Computed values

PtCu5(1 0 0) (C2/m, no. 12), 12.9 Å film / EAM (force field) / E_surf 1.89 J/m^2